Calculated properties

compound, case, functional, remark, isotropic ¹³C hyperfine coupling constant [MHz], ¹³C anisotropic hyperfine parameter b (A∥ = a + 2b) [MHz]
4H-SiC, "Cl dopant on a C site, 4H polytype, charge 0, spin 1/2, on the hexagonal site of C, about Cs symmetry, nucleus: C with 4 Si at 1.88 to 1.89 Å, 4.38 Å from the atom with the most spin", r2SCAN on HSE06 geometries, in a test radical the isotropic part was over 25% off the all-electron value, 22.6, 1.58